First-principles data

HSE06 hybrid DFT gives monoclinic Li₃B₅O₉ [P2₁] a calculated band gap E_g of 9.98 eV.
r2SCAN meta-GGA gives orthorhombic TlAgS [Pnma] a density ρ of 7.84 g/cc, a decomposition energy ΔE_d (compound minus competing phases) of 12 meV per atom and a cohesive energy of 2.92 eV per atom.
Measurements on YAl3(BO3)4 (R32) find a density of 3.7 g/cm³. r2SCAN+rVV10 gives YAB (YAl3(BO3)4) [R32] a density ρ of 3.76 g/cc, a decomposition energy ΔE_d (compound minus competing phases) of -16 meV per atom and a cohesive energy of 6.88 eV per atom.
anisotropic Eliashberg theory in PBEsol gives NaTl2Sn [I4/mmm] a T_c (aniso. Eliashberg) of 2.5 K.
DD-r2SCANH with spin-orbit coupling gives orthorhombic ZnGa₂AsP₂H₃Se [Cmc2₁] a calculated band gap E_g of 2.72 eV.
r2SCAN, for the best-conducting or the mean polarisation predicts that Sr2Bi2IBr [P4/nmm] has a lowest plasmon energy for the most conductive or the average polarisation of 2.71 eV.
r2SCAN+rVV10 predicts that tetragonal HgScI₅ [I4̄] has a V/N of 37.4 Å³/atom.
r2SCAN meta-GGA predicts that KLiMoO4 [Cc] has a density ρ of 2.96 g/cc, a decomposition energy ΔE_d (compound minus competing phases) of 0 meV per atom and a cohesive energy of 5.08 eV per atom.
r2SCAN meta-GGA predicts that orthorhombic BaAg₂Tl [Pmma] has a density ρ of 8.33 g/cc, a decomposition energy ΔE_d (compound minus competing phases) of 32 meV per atom, a cohesive energy of 2.74 eV per atom and a total DOS at the Fermi energy of 0.51 per eV per atom.
r2SCAN+D4 gives rhombohedral Li₄AlH₃O₂ [R3̄m] a V/N of 7.9 Å³/atom.
r2SCAN meta-GGA predicts that trigonal ordered Sc₀.₂₅Ga₀.₇₅N [P3m1] has a density ρ of 5.55 g/cc and a cohesive energy of 4.89 eV per atom.
r2SCAN+rVV10 gives orthorhombic ordered Sc₀.₅Ga₀.₅N [Pmc2₁] a density ρ of 4.67 g/cc, a decomposition energy ΔE_d (compound minus competing phases) of 216 meV per atom and a cohesive energy of 5.48 eV per atom.
r2SCAN meta-GGA predicts that LiMgCuBe3 [R3m] has a net spin moment of 0.00 Bohr magnetons per atom.
HSE06 hybrid DFT predicts that hexagonal BaH(BH₄) [P6₃mc] has a calculated band gap E_g of 4.00 eV.
DD-RSH-CAM with spin-orbit coupling gives tetragonal LiAg₂IBr₂ [I4̄m2] a calculated E_g^dir − E_g (DD-RSH-CAM) of 0.00 eV.
DFT (PBEsol) gives monoclinic LiPbPO₄ [Cc] a density ρ of 5.49 g/cc.
r2SCAN+rVV10 predicts that monoclinic NaBiP₂Se₆ [P2₁] has a net spin moment of 0.00 Bohr magnetons per atom.
Measurements on AgO (P21/c) find a formation enthalpy of -0.06004 eV/atom (298 K). r2SCAN meta-GGA gives AgO [P42/mmc] (no spin) a ΔE_f of -0.07 eV per atom.
Experiment gives WSe2 (P63/mmc) a band gap of 1.16 eV (single crystal, indirect, photocurrent spectroscopy). rev-vdW-DF2 gives 2H-WSe₂ a calculated band gap E_g of 0.94 eV.
r2SCAN meta-GGA gives monoclinic Lu(BF₄)F₂ [P2₁/m] an electronic contribution to the dielectric constant of 1.96, a frequency of the softest optical mode at the Brillouin-zone center of 40 1/cm and an ω_max(Γ) with LO–TO splitting of 1178 1/cm.
r2SCAN meta-GGA predicts that hexagonal TiRuB [P6̄2m] has a V/N of 11.5 Å³/atom.
r2SCAN meta-GGA predicts that rhombohedral ScTiN₂ [R3̄m] has a minimum ħω_p over polarizations of 3.05 eV, a solar-weighted absorptance of a planar surface of 47 %, a luminous transmittance in daylight (200 nm film) of 1 % and a second-largest principal plasma energy ħω_p as a fraction of the largest of 1.
r2SCAN meta-GGA predicts that LiAu2Al2 [P-3m1] has a density ρ of 8.92 g/cc, a decomposition energy ΔE_d (compound minus competing phases) of -16 meV per atom and a total DOS at the Fermi energy of 0.21 per eV per atom.
r2SCAN+rVV10 gives rhombohedral perovskite CsGeCl₃ a pressure dependence of the mean index of refraction d⟨n⟩/dP of 138.62 10⁻³ per GPa, a maximum stress-optic coefficient of 70 per TPa, a maximum acousto-optic figure of merit M_2 for longitudinal waves of 391.83 10⁻¹⁵ s³/kg and a maximum n⁷p²/(ρv) for Brillouin scattering of 6002.3 10⁻⁹ m² s/kg.
r2SCAN meta-GGA gives cubic YPd₃H [Pm3̄m] a ΔE_f of -0.70 eV per atom.
Boltzmann equation in PET-MAD, on a structure that the potential relaxed and DFT didn't predicts that KAlGe [P-6m2] (temperature: 300, grain: 50) has a mean phonon thermal conductivity κ_ph at 300 K from the Peierls-Boltzmann equation with a learned interatomic potential of 6.96 W m-1 K-1, a highest principal lattice thermal conductivity at 300 K from the Peierls–Boltzmann equation with a machine-learned force field of 9.41 W m-1 K-1, a LTC in the most thermally resistive direction at 300 K from the phonon Boltzmann equation with MLIP force constants of 2.07 W m-1 K-1, a κ_L,max/κ_L,min at 300 K (MLIP, BTE) of 4.53, a mean lattice contribution to the thermal conductivity at 300 K with all elements monoisotopic (Boltzmann equation, machine-learnt potential) of 7.22 W m-1 K-1 and a mode-averaged relative phonon linewidth ⟨Γ/ω⟩ (MLFF + BTE, 300 K) of 1.1 %.
r2SCAN meta-GGA predicts that orthorhombic Nb₂O₅ [Fmm2] has a net spin moment of 0.00 Bohr magnetons per atom.
HSE06 hybrid DFT gives SbSeI [P3m1] a calculated smallest valence-to-conduction band separation at the same k-point of 1.67 eV.
r2SCAN+rVV10 gives monoclinic AsP [C2/m] a V/N of 21.6 Å³/atom.
r2SCAN meta-GGA gives cubic Mo₃Zn₂C [P4₁32] a ΔE_f of -0.07 eV per atom.
r2SCAN meta-GGA gives hexagonal CaZnNI [P6₃mc] a V/N of 20.1 Å³/atom.
r2SCAN meta-GGA gives orthorhombic MgRhIr₂ [Imm2] a net spin moment of 0.00 Bohr magnetons per atom.